Simulation summary

According to HSE, WMoSi<sub>2</sub> (No. 44) has a cell volume per atom of 14.6 Å^3/atom.
According to HSE, AsPO<sub>4</sub> (No. 63) has a calculated electronic band gap of 5.13 eV.